When a free-standing (110) slab of tetragonal (P42/nmc) Hf0.5Zr0.5O2 with 6 cation layers (indexed on a 3.6 × 3.6 × 5.2 Å cell, Hf and Zr in alternate planes, with 1 NH3 taken up on each face per 26 Å² cell) is calculated with r2SCAN+rVV10 (remark: not checked against measurements; it may have no barrier to the lower form; only metastable), the mean bond distance from surface NH2 to its 2 neighbouring cations is 2.32 angstrom, the mean net Bader charge of NH2 bridging 2 cations at the surface is -0.63 e, the average bond length d_avg of surface O coordinated to 2 metal atoms is 2.01 angstrom, the average q_Bader of surface O bound to 2 cations is -1.26 e, the average bond length d_avg of surface O coordinated to 3 metal atoms is 2.12 angstrom and the average q_Bader of surface O bound to 3 cations is -1.34 e.